Computed values

[DLPNO-CCSD(T)/CBS//B3LYP-D4 plus ωB97M-V/SMD solvation with no outer waters and a literature proton hydration energy] reaction [Ge(C6H4O2)(OH)3]⁻ + H2O ⇌ [Ge(C6H4O2)(OH)4]²⁻ + H⁺ in aqueous solution, ligand, in any protonation state: catecholate (remark: the same calculation in ωB97M-V/SMD missed its lab check; the method's mean absolute error on like measurements is 4.4 log units): pK_a at 25 °C = 19.2
[ωB97M-V/SMD//B3LYP-D4 with 12 explicit outer waters] aqueous deprotonation with ligand loss [CoCl(H2O)5]⁺ → [CoCl(OH)(H2O)3] + H2O + H⁺ (remark: this method missed its lab check; the method's mean absolute error on like measurements is 1.6 log units): pK_a at 25 °C = 11.1, ΔrG° at 25 °C = 63.5 kJ/mol
[r2SCAN-D4/SMD//B3LYP-D4 with 12 explicit outer waters] reaction [WO2(OH)(H2O)3]⁺(aq) ⇌ [WO2(OH)2(H2O)2](aq) + H⁺(aq) (remark: the same calculation in ωB97M-V/SMD missed its lab check; the method's mean absolute error on like measurements is 2.6 log units): pK_a at 25 °C = 0.6
[r2SCAN-D4/SMD//B3LYP-D4 with no outer waters and a literature proton hydration energy] reaction [Pd(OH)3(H2O)3]⁺(aq) ⇌ [Pd(OH)4(H2O)2](aq) + H⁺(aq) (remark: the same calculation in ωB97M-V/SMD missed its lab check; the method's mean absolute error on like measurements is 4.0 log units): pK_a at 25 °C = 1.6
[LC-ωPBE-D3(BJ)/SMD//B3LYP-D4 with no outer waters and a literature proton hydration energy] reaction [CrO2F(OH)](aq) ⇌ [CrO3F]⁻(aq) + H⁺(aq) (remark: the same calculation in ωB97M-V/SMD missed its lab check; the method's mean absolute error on like measurements is 4.1 log units): pK_a at 25 °C = -6.0
[DLPNO-CCSD(T)/CBS//B3LYP-D4 plus ωB97M-V/SMD solvation with no outer waters and a literature proton hydration energy] acid dissociation HCO3⁻ ⇌ CO3²⁻ + H⁺ in aqueous solution, ligand, in any protonation state: carbonate (remark: the same calculation in ωB97M-V/SMD missed its lab check; the method's mean absolute error on like measurements is 3.2 log units): pK_a at 25 °C = 20.7
[ωB97M-V/SMD//B3LYP-D4 with no outer waters and a literature proton hydration energy] loss of H⁺ and H2O from [Ce(C2H3O2)(H2O)7]²⁺ to give [Ce(C2H3O2)(OH)(H2O)5]⁺ in aqueous solution, ligand, in any protonation state: acetate (remark: this method missed its lab check; the method's mean absolute error on like measurements is 4.1 log units): pK_a at 25 °C = 7.9, ΔrG° at 25 °C = 45.0 kJ/mol
[r2SCAN-D4/SMD//B3LYP-D4 with no outer waters and a literature proton hydration energy] reaction [Ta(H3SiO4)(OH)4(H2O)](aq) ⇌ [TaO(H3SiO4)(OH)3(H2O)]⁻(aq) + H⁺(aq), ligand, in any protonation state: silicate (remark: the same calculation in ωB97M-V/SMD missed its lab check; the method's mean absolute error on like measurements is 4.0 log units): pK_a at 25 °C = 6.2
[PBE0-D3(BJ)/SMD//B3LYP-D4 with no outer waters and a literature proton hydration energy] reaction [Ag(HSO4)(H2O)3](aq) ⇌ [Ag(SO4)(H2O)3]⁻(aq) + H⁺(aq), ligand, in any protonation state: sulfate (remark: the same calculation in ωB97M-V/SMD missed its lab check; the method's mean absolute error on like measurements is 4.1 log units; a structure keeps a stray imaginary mode): pK_a at 25 °C = 3.3
[ωB97M-V/SMD//B3LYP-D4 with 12 explicit outer waters] reaction [Cr(OH)2(H2O)4]⁺(aq) ⇌ [Cr(OH)3(H2O)3](aq) + H⁺(aq) (remark: this method missed its lab check; the method's mean absolute error on like measurements is 1.6 log units): pK_a at 25 °C = 6.3, ΔrG° at 25 °C = 35.9 kJ/mol
[DLPNO-CCSD(T)/CBS//B3LYP-D4 plus ωB97M-V/SMD solvation with no outer waters and a literature proton hydration energy] loss of H⁺ from [Au(OH)(H2O)3]²⁺ to form [Au(OH)2(H2O)2]⁺ in aqueous solution (remark: the same calculation in ωB97M-V/SMD missed its lab check; the method's mean absolute error on like measurements is 4.4 log units): pK_a at 25 °C = -11.4
[PBE0-D3(BJ)/SMD//B3LYP-D4 with no outer waters and a literature proton hydration energy] the aqueous equilibrium [Fe(C3H4N2)(H2O)5]³⁺ ⇌ [Fe(C3H4N2)(OH)(H2O)4]²⁺ + H⁺, ligand, in any protonation state: pyrazole (remark: the same calculation in ωB97M-V/SMD missed its lab check; the method's mean absolute error on like measurements is 4.1 log units): pK_a at 25 °C = -5.2
[PBE0-D3(BJ)/SMD//B3LYP-D4 with no outer waters and a literature proton hydration energy] the aqueous equilibrium [W(OH)4(H2O)2] ⇌ [W(OH)5(H2O)]⁻ + H⁺ (remark: the same calculation in ωB97M-V/SMD missed its lab check; the method's mean absolute error on like measurements is 4.1 log units): pK_a at 25 °C = 11.1
[PBE0-D3(BJ)/SMD//B3LYP-D4 with no outer waters and a literature proton hydration energy] aqueous equilibrium C2H5O7P2³⁻ ⇌ C2H4O7P2⁴⁻ + H⁺, ligand, in any protonation state: 1-hydroxyethane-1,1-diphosphonate (remark: the same calculation in ωB97M-V/SMD missed its lab check; the method's mean absolute error on like measurements is 3.8 log units): pK_a at 25 °C = 22.7
[r2SCAN-D4/SMD//B3LYP-D4 with no outer waters and a literature proton hydration energy] loss of H⁺ from [V(H2O)6]²⁺ to form [V(OH)(H2O)5]⁺ in aqueous solution (remark: the same calculation in ωB97M-V/SMD missed its lab check; the method's mean absolute error on like measurements is 4.0 log units): pK_a at 25 °C = 11.1
[ωB97M-V/SMD//B3LYP-D4 with no outer waters and a literature proton hydration energy] the aqueous equilibrium C6H8N3O2⁻ ⇌ C6H7N3O2²⁻ + H⁺, ligand, in any protonation state: L-histidinate (remark: this method missed its lab check; the method's mean absolute error on like measurements is 3.0 log units): pK_a at 25 °C = 16.8, ΔrG° at 25 °C = 95.8 kJ/mol
[ωB97M-V/C-PCM//B3LYP-D4 with no outer waters and a literature proton hydration energy] aqueous equilibrium C4H16N3³⁺ ⇌ C4H15N3²⁺ + H⁺, ligand, in any protonation state: diethylenetriamine (remark: the same calculation in ωB97M-V/SMD missed its lab check): pK_a at 25 °C = -4.1
[PBE0-D3(BJ)/SMD//B3LYP-D4 with 12 explicit outer waters] aqueous deprotonation step [VOF4(H2O)]⁻ → [VOF4(OH)]²⁻ + H⁺ (remark: the same calculation in ωB97M-V/SMD missed its lab check; the method's mean absolute error on like measurements is 2.2 log units): pK_a at 25 °C = 6.9
[r2SCAN-D4/SMD//B3LYP-D4 with 12 explicit outer waters] H⁺ release from [Co(C3H4N2)(H2O)5]³⁺ to form [Co(C3H4N2)(OH)(H2O)4]²⁺ in aqueous solution, ligand, in any protonation state: pyrazole (remark: the same calculation in ωB97M-V/SMD missed its lab check; the method's mean absolute error on like measurements is 2.6 log units): pK_a at 25 °C = -1.8
[ωB97M-V/C-PCM//B3LYP-D4 with no outer waters and a literature proton hydration energy] reaction [CrCl2(H2O)4]⁺(aq) ⇌ [CrCl2(OH)(H2O)3](aq) + H⁺(aq) (remark: the same calculation in ωB97M-V/SMD missed its lab check): pK_a at 25 °C = -0.7
[PBE0-D3(BJ)/SMD//B3LYP-D4 with no outer waters and a literature proton hydration energy] [VOCl2(OH)(H2O)2](aq) ⇌ [VO2Cl2]⁻(aq) + 2 H2O + H⁺(aq) (remark: the same calculation in ωB97M-V/SMD missed its lab check; the method's mean absolute error on like measurements is 4.1 log units): pK_a at 25 °C = -8.3
[LC-ωPBE-D3(BJ)/SMD//B3LYP-D4 with no outer waters and a literature proton hydration energy] the aqueous equilibrium [TaCl(OH)4(H2O)] ⇌ [TaOCl(OH)3(H2O)]⁻ + H⁺ (remark: the same calculation in ωB97M-V/SMD missed its lab check; the method's mean absolute error on like measurements is 4.1 log units): pK_a at 25 °C = 6.1
[ωB97M-V/C-PCM//B3LYP-D4 with no outer waters and a literature proton hydration energy] reaction [Cu(OH)2(H2O)3](aq) ⇌ [Cu(OH)3(H2O)]⁻(aq) + H2O + H⁺(aq) (remark: the same calculation in ωB97M-V/SMD missed its lab check): pK_a at 25 °C = 11.8
[LC-ωPBE-D3(BJ)/SMD//B3LYP-D4 with no outer waters and a literature proton hydration energy] reaction [Au(H2O)2]⁺(aq) ⇌ [Au(OH)(H2O)](aq) + H⁺(aq) (remark: the same calculation in ωB97M-V/SMD missed its lab check; the method's mean absolute error on like measurements is 4.1 log units): pK_a at 25 °C = 4.1